With r2SCAN meta-GGA, we obtain for SiO2 [P3121] (α-quartz structure, in biaxial tension in (11-20), equal strains in the plane, free along its normal) a mean in-plane Cauchy stress at a biaxial strain of 6.5% of 8.36 GPa, a mean in-plane Cauchy stress at a biaxial strain of 7% of 9.48 GPa, a mean in-plane Cauchy stress at a biaxial strain of 8% of 11.7 GPa, a mean in-plane Cauchy stress at a biaxial strain of 10% of 15.9 GPa, a mean in-plane Cauchy stress at a biaxial strain of 12% of 20.1 GPa and a mean in-plane Cauchy stress at a biaxial strain of 14% of 24.0 GPa.